{"compound": "SbVSe₄", "space_group": "#187", "system": "+1% uniaxial strain along [11-20], other dimensions held", "method": "LDA", "total magnetic moment per atom [Bohr magnetons per atom]": 0.14}
{"compound": "TiFeCl₆", "system": "free-standing 2D crystal", "method": "optB86b-vdW", "total magnetic moment per atom [Bohr magnetons per atom]": 0.50}